DFT results

[r²SCAN] Ti2Ge (111) surface [I4/mcm]: E_vac − E_F = 3.98 eV